First-principles data

[r²SCAN+rVV10//rev-vdW-DF2] the reaction Si2H6* → SiH3SiH2* + H* on Ni/Si-terminated NiSi(111) precovered with 1.7 CH2CHCH2 per nm², 1.16 nm² cell (remark: the same calculation in rev-vdW-DF2 missed its lab check on clean surfaces' barriers; an adsorbed state may be short-lived; it may split as it lands; the top lies below the separated reactants or products): Ea from the adsorbed reactant = -0.06 eV
[r²SCAN+rVV10] amorphous Ta2O5 with 4.7 OH per nm², N atom (in C6H18N3Ta; bonded to 2 C and Ta; one of 3 alike) of the adsorbed product of the step O-H* + O-Ta(NMe2)4* → (O)2Ta(NMe2)3* + HNMe2 (earlier: Ta(NMe2)5 binds at O-H and loses NMe2 as HNMe2), coverage 0.79 per nm² (remark: one small patch, and a learned potential made the glass; the surface is metastable, as it has a lower form; the product may have lower forms): N-C bond distance = 1.46 angstrom, N-Ta bond distance = 1.97 angstrom, vertical position with respect to the top non-H surface atom prior to adsorption = 1.2 angstrom
[HSE06] O_i near the a-Al₂O₃/bixbyite In₂O₃(001) interface, interface 2, 2.7 Å into a-Al₂O₃, bonds to 1 Al + 1 In + 1 O (q = +2) and to 2 Al + 2 In (q = -2) (remark: one site in one model; a metastable level; its depth differs with its charge; this method missed its lab check): position of the +1/0 defect level above the bixbyite In₂O₃ valence band maximum = 1.00 eV, transition level below conduction band of bixbyite In2O3 (+1/0) = 1.60 eV, +1/0 trap level above the valence band edge of amorphous Al₂O₃ = 0.65 eV, E_CBM(a-Al₂O₃) − ε(+1/0) = 4.79 eV
[LAK on r²SCAN geometries] a-In₂O₃, In atom (bonded to 6 O; 2.59 Å from the defect) at an O vacancy (charge +2; the missing O was bonded to 3 In; nearest metals In at 2.3 Å, In at 2.3 Å, In at 2.6 Å, In at 3.0 Å and In at 3.5 Å) (remark: such values missed their lab check, which had only other elements; a learned potential made the glass; includes a lasting rearrangement of the glass): ¹¹⁵In quadrupolar coupling constant C_Q = 204 MHz
[LAK on r²SCAN geometries] BP (F-43m) with C on 3.12% of the P sites (1.3×10²¹ cm⁻³), periodic array of neutral dopants, at the undoped r2SCAN lattice, no spin-orbit coupling (remark: not checked against measurements): energy of the VBM above the Fermi level for the undoped host at the same hole concentration, assuming rigid bands = 0.360 eV, rigid-band density of states at the Fermi level of the undoped host at the same hole concentration = 5.9e+21 per eV per cm³
[r²SCAN] hexagonal Ta₂AlC (space group P6₃/mmc), vacancy-assisted Rh migration, substitutional on the Al site, paired with V_Al: Rh magnetic moment in the lowest-energy configuration = 0 Bohr magnetons, relaxation volume in the lowest-energy state = 2.7 Å³, closest Rh-Al contact in the lowest-energy structure = 2.56 angstrom, closest Rh-Ta contact in the lowest-energy structure = 2.73 angstrom
[r²SCAN ΔSCF on r²SCAN+rVV10 geometries] clean monoclinic HfO₂(-111) surface, surface Hf atom (bonded to 6 O and H, and to C of the adsorbate; 1.5 Å below the adsorbate-free surface's top heavy atom) beside intact adsorbed ZrCp(NMe2)3, adsorbate coverage of 0.76 per nm² (remark: its lab check passed, but had no case like this; its calibration, in a metal, may not carry over; less sure for a transition metal in a compound): binding energy Eb of the hafnium 4f7/2 level with respect to the vacuum level of the surface without adsorbates (calibrated to one measured line) = 21.59 eV
[HSE06] N_O with added H near the a-Al₂O₃/a-InGaZnO₄ interface, distance from interface 1 into the amorphous InGaZnO₄: 0.2 Å (remark: one site in one model; the glass itself may hold the carrier; the passivant doesn't stay bonded at the defect; includes a wider rearrangement of the stack; its depth differs with its charge; this method missed its lab check): +5/0 trap level above the valence band edge of amorphous InGaZnO₄ = 2.05 eV
[rev-vdW-DF2//r²SCAN+rVV10] SrO-terminated tetragonal SrTiO₃(001), initially clean, with 0.8 HBr nm⁻² adsorbed, reaction HBr(g) → HBr(surface, split or whole), surface unit cell of 1.21 nm² (remark: not checked against measurements): cumulative average reaction energy up to this coverage, starting from zero = -2.62 eV
[HSE06] 4H-carborundum (space group P6₃mc), defect pair of vanadium substituting for Si and F substituting for C, lowest-energy configuration for each charge state (remark: not checked against measurements): ΔEf (q = 0) at a hydrostatic volume change ΔV/V0 = -1.5% = 198 meV, ΔEf (q = 0) at a hydrostatic volume change ΔV/V0 = +1.5% = -201 meV, strain-induced shift in formation energy under -2% in-plane biaxial strain on (001), charge state q = 0 = 37 meV, strain-induced shift in formation energy under +2% in-plane biaxial strain on (001), charge state q = 0 = -217 meV, change in defect formation energy at -1% strain under uniaxial stress along [100] for charge state 0, most favorable orientation = -77 meV, change in defect formation energy at +1% strain under uniaxial stress along [100] for charge state 0, most favorable orientation = -79 meV
[r²SCAN with half a core hole] amorphous In-Zn mixed oxide with a molar In-to-Zn ratio of 5:1, O atom (of a hydroxyl; neighbours In at 2.24 Å (which has 6 O), In at 2.27 Å (6 O), In at 2.33 Å (6 O); H at 1.007 Å; 1.01 Å from the defect) at interstitial H (charge +1; as a hydroxyl; nearest metals Zn at 2.2 Å, In at 2.5 Å, In at 2.5 Å, Zn at 2.7 Å and In at 2.8 Å), spectral broadening 1 eV, measured ZnO peak used as the energy calibration standard (remark: such values missed their lab check; a learned potential made the glass): O K-edge absorption threshold (taken at a cross-section of 0.25 Mb) = 533.10 eV, E_centroid (O K-edge XAS, 528–548 eV) = 539.56 eV, oxygen K-edge absorption peak energy (1st of 3 peaks) = 535.1 eV, E_peak (O K-edge XAS, 2nd of 3 peaks) = 537.6 eV, position of the 3rd of 3 oxygen K-edge X-ray absorption peaks = 540.3 eV
[r²SCAN on r²SCAN+rVV10 geometries] amorphous GeSe2, reaction Se-Se + HCl → Se-Cl + H-Se of one molecule with one Se-Se bond, at one 2.34 Å bond picked for a low transition state and for a low product, with the attacked Se bonded to 1 Se and 1 Ge, and the leaving Se to 1 Se and 1 Ge at an angle of 101° to the bond (remark: barely checked against measurements; a learned potential made the glass; other bonds change too; probably about 0.2 eV too low, to judge by coupled cluster on molecules; the highest of 2 saddles; the attacked bond doesn't fully break): activation energy Ea from the lowest-energy pre-reaction state at the bond = 1.41 eV
[r²SCAN+rVV10] shorted metal-ferroelectric-metal structure of Pca2_1 Hf₀.₅Zr₀.₅O₂(001) with Pd(110) as top and bottom electrodes, 8 cation planes thick, ordered alloy, fcc Pd strained to fit the film, abrupt single-domain model, polarization counted from cubic fluorite, polarized from bottom to top, with one O moved from the film's outermost layer into the electrode at the bottom interface, one per 79 Å², neutral cell, planes counted from the interface that the polarization points away from (remark: not checked against measurements; an electrode reconstructed; the defect may be spread over several sites): N(EF) in cation plane 1 = 0.030 per eV per cation, N(EF) in cation plane 2 = 0.0019 per eV per cation, N(EF) in cation plane 3 = 0.00011 per eV per cation, N(EF) in cation plane 4 = 9.2e-06 per eV per cation, N(EF) in cation plane 5 = 2.6e-05 per eV per cation, N(EF) in cation plane 6 = 0.00038 per eV per cation
[HSE06 ΔSCF] SiO₂ on polar-face Al₀.₂₅Ga₀.₇₅N, N atom (bonded to 1 Si at 1.89 Å, 1 Al at 1.96 Å and 2 Ga at 1.97 Å; bonded to the added Si; 1.3 Å into the Al0.25Ga0.75N from the interface at the metal face (0001) of Al0.25Ga0.75N) at a Ga dangling bond (backed by three N) with Si in place of the Ga (charge 0; 0.5 Å into the Al0.25Ga0.75N from the interface at the metal face (0001) of Al0.25Ga0.75N) in a stack (remark: atoms' shifts narrowly missed their lab check; one small model of the interface): N 1s core-level shift relative to the mean binding energy inside defect-free Al₀.₂₅Ga₀.₇₅N = -0.05 eV
[r²SCAN] bcc Mo Σ13 (431)[-111] symmetric tilt grain boundary containing Mn, areal solute density 1/1.01 nm⁻² (remark: not checked against measurements): FS segregation energy with the solute in its most stable site on either fracture surface, substitutional site in bulk Mo as zero (negative = bound) = -0.88 eV
[r²SCAN] luzonite-type Ga₀.₇₅Al₀.₂₅As, Sr substituting for Ga, chemically ordered alloy: Bader charge on Sr for defect charge state q = -1 = 1.41 e
[r²SCAN+rVV10] intact C-O bond near the SiO₂/4H-SiC interface on the (1-100) face, 0.4 Å into the amorphous SiO2 from interface 1, total charge 0, reaction: C-O + H2O → C-OH + H-O (remark: one path at one site in one model; may include a change elsewhere in the stack; the reactants have a lower arrangement; not checked against measurements): activation energy of the forward reaction = 1.83 eV
[r²SCAN+rVV10] pristine GaAs(110), O atom (bonded to H and O) of intact adsorbed H2O2, adsorbate coverage of 0.74 per nm² (remark: at best metastable, as a reacted form is lower): O-H bond distance = 0.99 angstrom, d_O-O = 1.45 angstrom, vertical position with respect to the top non-H surface atom prior to adsorption = 1.9 angstrom
[r²SCAN+rVV10] otherwise H-passivated Si(110) surface, reaction SiHCl3(g) → SiCl3* + H* (dissociative adsorption) at two top atoms that face each other across a trough (bare Si and bare Si), surface cell area 1.25 nm²: d(Si–Si) at the TS (bond formed) = 3.45 angstrom, d(H–Si) at the TS (bond formed) = 1.95 angstrom, TS bond length of the Si–H bond that is cleaved = 1.58 angstrom, νi(TS), lower bound = 620 cm-1
[r²SCAN+rVV10] (101) surface of anatase TiO₂, initially clean, following adsorption of 7.8 HCl nm⁻², surface unit cell of 1.16 nm² (remark: a rebuilt layer, which a real surface needn't reach): highest occupied energy level in the top half of the slab with respect to vacuum = -8.08 eV, LUMO energy of the top half of the slab with respect to the vacuum level = -5.91 eV
[HSE06 on r²SCAN+rVV10 geometries] 2H-WS2 (P63/mmc) with Mo on 4.17% of the W sites (7.7×10²⁰ cm⁻³), bulk layered crystal, periodic array of neutral dopants, at the undoped r2SCAN+rVV10 lattice, no spin-orbit coupling (remark: not checked against measurements): v_doped/v_undoped (conduction band velocity, supercell folding corrected, at the filling level for one electron per dopant) = 0.98, conduction-band unfolding weight at the nominal Fermi energy for one electron per impurity = 96 %, contribution of molybdenum orbitals to the conduction band at the hypothetical Fermi surface for one electron per dopant = 3.7 %, fraction of the conduction band on the replaced host atom prior to doping, at the filling level for one electron per dopant = 3.1 %
[r²SCAN] an extra Rh atom in amorphous SiOₓ with x = 1.5, charge +3, mean over cells' lowest sites (remark: this method missed its lab check; the glass is a bond-switching model): nearest-neighbor distance of Rh = 2.24 angstrom
[ωB97M-V/SMD//B3LYP-D4 with 12 explicit outer waters] aqueous [Ca(C₃H₃O₄)(H₂O)₆]⁺ ion, dodecahedral, singlet, ligand bound by 2 carboxyl O, protonated at carboxyl O; ligand, in any protonation state: malonate: sum of IAO charges on the outer-shell water molecules = 0.30 e
[r²SCAN with semicore states] amorphous In-Ga-Zn-O (In:Ga:Zn = 3:2:1), O atom (bonded to 1 In and 2 Ga at 1.84 to 2.21 Å), defect-free, melt-quenched sample 6 (remark: such values missed their lab check; a learned potential made the glass): oxygen-17 quadrupolar coupling C_Q = -5.14 MHz